First-principles data

We ran r2SCAN+U on SrCo2(PO4)2 [P-1] and found that its volume is 11.8 Å³ per atom.